Ca3AsI3 (space group I4_132) was studied in DFT (r2SCAN), where its r2SCAN electronic dielectric constant equals 4.64.
pyrochlore-type Sc2Si2O7 was studied in DFT (r2SCAN), where its r2SCAN electronic dielectric constant equals 4.11.